- TiSnS2Se2 in P3m1: GLLB-SC calculated band gap 0.55 eV
- Bi₂SeTe₂, sheet: DFT (PBE) calculated band gap 0.90 eV
- Mg3FeTe4 in P-4m2, +3.6% biaxial strain in the (110) plane: DFT-LDA calculated band gap 0.00 eV
- trigonal Al₂W₃Hf₃C₄ in #164: DFT (PBE) calculated band gap 0.00 eV
- tetragonal BaO2 in I4/mmm, +2% biaxial strain in the (110) plane, other dimensions held: vdW-DF-cx calculated band gap 2.36 eV
- monoclinic MgMnCl₂Br₂ in #12: DFT (PBE) calculated band gap 1.58 eV
- rhombohedral boron subphosphide (B₆P) in #166, pressurized to 3 GPa: HSE06@PBE calculated band gap 3.23 eV [measured: B6P (R-3m) at ambient pressure: band gap 3.3 eV (300 K, indirect)]
- tetragonal aluminum phosphate (AlPO₄) in #82: GLLB-SC calculated band gap 10.38 eV [measured: AlPO4 (phase not stated): optical gap 8.1 eV]